DFT results

hydroxylated (101) face of α-cristobalite (SiO2) bearing 4.9 Q³ silanols per nm², etch step (*O)HfF3 + H2O(g) → *OH + HfF3(OH)(g) (H2O breaking the last Hf-O back bond; once the site has reacted with 2 HF; Hf in place of the reacting Si atom; the site also has a dative bond to *OH), A_cell = 1.63 nm²
functional: HSE06-D3(BJ)//r2SCAN+rVV10
remark: the reference surface relaxed to a lower form
theoretical pre-reaction bandgap of the thin slab with surface states: 7.76 eV
pre-reaction highest occupied energy level of the slab with respect to vacuum: -9.44 eV
lowest unoccupied level of the slab relative to the vacuum level before reaction: -1.68 eV
theoretical gap between the highest occupied and lowest unoccupied levels of the thin slab, surface states included, after the step and loss of any gaseous product: 7.59 eV
highest occupied energy level of the slab relative to vacuum after the reaction step and removal of any gaseous product: -9.07 eV
lowest unoccupied energy level of the slab relative to vacuum after the reaction step and removal of any gaseous product: -1.47 eV

slab of Si(111) whose top-layer atoms are each capped with one H, etch step (*Si)GeH2Cl + H(g) → *Si• + GeH3Cl(g) (H• breaking the last Ge-Si back bond, from the Ge side), A_cell = 1.15 nm²
functional: HSE06-D3(BJ)//r2SCAN+rVV10
remark: its k-points omit Γ, so the gap may be too wide
theoretical pre-reaction bandgap of the thin slab with surface states: 1.85 eV
pre-reaction highest occupied energy level of the slab with respect to vacuum: -5.58 eV
lowest unoccupied level of the slab relative to the vacuum level before reaction: -3.72 eV
theoretical gap between the highest occupied and lowest unoccupied levels of the thin slab, surface states included, after the step and loss of any gaseous product: 1.52 eV
highest occupied energy level of the slab relative to vacuum after the reaction step and removal of any gaseous product: -5.30 eV
lowest unoccupied energy level of the slab relative to vacuum after the reaction step and removal of any gaseous product: -3.78 eV

adsorbate-free Si0.5Ge0.5(100)-p(2×2) (buckled dimers), etch step (*Ge)2(*SiF)GeF → (*Ge)2GeF2 + *Si (F moving from its neighbour; once the site has reacted with 1 F2), A_cell = 1.22 nm²
functional: r2SCAN+rVV10
remark: its k-points omit Γ, so the gap may be too wide; one random arrangement of the alloy
theoretical pre-reaction bandgap of the thin slab with surface states: 0.67 eV
theoretical gap between the highest occupied and lowest unoccupied levels of the thin slab at the TS, including surface states: 0.60 eV
theoretical Eg of the thin slab with adsorbed products, surface states included: 0.49 eV

(0001) face of beta-Si3N4 carrying 6.0 OH and 6.0 NH groups per square nanometer, etch step (*N)SiF3 + HF(g) → *NH + SiF4(g) (HF breaking the last Si-N back bond, with a neighbouring group of the surface as the proton's relay; once the site has reacted with 2 HF), A_cell = 1.50 nm²
functional: HSE06-D3(BJ)//r2SCAN+rVV10
remark: one edge is a state of the slab's back; the surface is metastable, as it has a lower form
theoretical pre-reaction bandgap of the thin slab with surface states: 5.02 eV
pre-reaction highest occupied energy level of the slab with respect to vacuum: -7.11 eV
lowest unoccupied level of the slab relative to the vacuum level before reaction: -2.10 eV
theoretical gap between the highest occupied and lowest unoccupied levels of the thin slab, surface states included, after the step and loss of any gaseous product: 5.05 eV
highest occupied energy level of the slab relative to vacuum after the reaction step and removal of any gaseous product: -6.52 eV
lowest unoccupied energy level of the slab relative to vacuum after the reaction step and removal of any gaseous product: -1.47 eV

slab of Ge(111) whose top-layer atoms are each capped with one H, etch step (*Ge)GeHF2 + HCl(g) → *GeH + GeHClF2(g) (HCl breaking the last Ge-Ge back bond), A_cell = 1.25 nm²
functional: HSE06-D3(BJ)//r2SCAN+rVV10
remark: its k-points omit Γ, so the gap may be too wide
theoretical pre-reaction bandgap of the thin slab with surface states: 1.82 eV
pre-reaction highest occupied energy level of the slab with respect to vacuum: -5.27 eV
lowest unoccupied level of the slab relative to the vacuum level before reaction: -3.45 eV
theoretical gap between the highest occupied and lowest unoccupied levels of the thin slab at the TS, including surface states: 1.80 eV
theoretical gap between the highest occupied and lowest unoccupied levels of the thin slab, surface states included, after the step and loss of any gaseous product: 1.82 eV
highest occupied energy level of the slab relative to vacuum after the reaction step and removal of any gaseous product: -4.87 eV

hydroxylated α-Al2O3(0001) with 15.3 bridging OH per nm², reaction O-WF5* + H2O → O-WF4(OH)* + HF (co-reactant's ligand exchange; following O-H* + WF6 → O-WF5* + HF; the grafted W is bonded to one O of the surface), A_cell = 1.37 nm²
functional: r2SCAN+rVV10
theoretical pre-reaction bandgap of the thin slab with surface states included: 2.53 eV
theoretical gap between the highest occupied and lowest unoccupied levels of the thin slab at the transition state (surface states included): 3.18 eV